1. Ni2PdFe (P4/mmm, No. 123), neutral Ni-on-Pd antisite defect, 32-site supercell: r2SCAN mean outward shift of the defect site's first shell of neighbours -0.048 Å, largest shift of a host atom 0.053 Å
2. GaAgSeS (I2_12_12_1, No. 24): PBEsol mean distance from Se to its 4 nearest neighbours 2.518 Å
3. WSiC2 (R3m), neutral C vacancy (4-fold site), 28-atom cell, from the pure elements: PBEsol defect formation energy 0.26 eV
4. AlNiAg(110) (I4mm, No. 107), 4.2 Å thick film: r2SCAN density of states within about 0.2 eV of the Fermi level 0.545 states/eV per atom
5. antifluorite Li2Se(110) (Fm-3m, No. 225), 8.5 Å thick film: MS2 ionization energy 5.43 eV
6. MoReS2Se2 (Cm), sheet, 2 layers: PBE+D3(BJ) (remark: doubtful) work function 4.54 eV
7. AlGa2AsSb2 (I-4m2, No. 119): SevenNet-0 (machine-learned potential) energy of formation 0.03 eV/atom
8. Zn3S2Se (Cm, No. 8), P-on-Se substitution (site 2 of 2), 1 in every 6 substituted: PBE substitution energy 1.89 eV